Computed values

Calculations on Cu on the Ru site (Cu_Ru) (site 2 of 2) in 6H-barium ruthenium trioxide (space group P6₃/mmc) (1 in every 6 substituted) with HSE06 yield a degree of spin polarisation around E_F of -38.62 %, a total spin magnetic moment of the cell of 1 Bohr magnetons and a maximum atom-resolved spin moment of 1.662 Bohr magnetons.